Simulation summary

## Sr₂GeO₄ in Pnma
hybrid DFT (HSE06) results
calculated Eg^dir: 5.55 eV
bandgap calculated with spin–orbit coupling (SOC): 5.54 eV

## Cd2MnBr6 in P-31m
hybrid DFT (HSE06) results
calculated Eg^dir: 3.92 eV